Crystal & Space group & experiment & Method & Remark & Calculated band gap [eV] \\
\hline
F$_{3}$O$_{3}$PTe & Cc, no. 9 & - & DD-r2SCANH with spin-orbit coupling & - & 8.78 \\
delafossite YCuO2 & R-3m & YCuO2 (phase not stated): optical gap 3.5 eV & hybrid DFT (HSE06) & - & 3.92 \\
HoLiO$_{2}$ & I4$_{1}$/amd, no. 141 & - & hybrid DFT (HSE06) & 4f levels left out & 5.99 \\
AuO$_{4}$P & C2/c, no. 15 & - & hybrid DFT (HSE06) & - & 3.56 \\
KNa$_{2}$Ni$_{3}$O$_{6}$ & C2/m, no. 12 & - & r2SCAN+U & - & 0.67 \\
C$_{2}$Ca & P3$_{1}$21, no. 152 & - & hybrid DFT (HSE06) & - & 4.46 \\
P$_{2}$PtSi$_{4}$ & C2/m, no. 12 & - & hybrid DFT (HSE06) & - & 0.00 \\
Cs$_{2}$GaH$_{4}$In & P2$_{1}$/m, no. 11 & - & hybrid DFT (HSE06) & - & 1.05 \\
BiO$_{2}$Tl & P$\bar{4}$, no. 81 & - & hybrid DFT (HSE06) & - & 2.68 \\
BaSrTc2O6 & Fm-3m & - & hybrid DFT (HSE06) & - & 2.86 \\
Ba$_{2}$ClFO & Cmme, no. 67 & - & hybrid DFT (HSE06) & - & 4.71 \\
FeO$_{6}$Pb$_{2}$Sb & C2, no. 5 & - & DFT (r2SCAN) & - & 0.00 \\
Ac$_{3}$AlO$_{6}$ & Cmc2$_{1}$, no. 36 & - & hybrid DFT (HSE06) & - & 5.18 \\
BaHfI$_{6}$ & P312, no. 149 & - & HSE06+D3 & - & 2.99 \\
BiF$_{6}$KSr & P$\bar{6}$, no. 174 & - & hybrid DFT (HSE06) & - & 6.36 \\
C$_{2}$CsN$_{3}$ & Ima2, no. 46 & - & DFT (r2SCAN) & - & 4.70 \\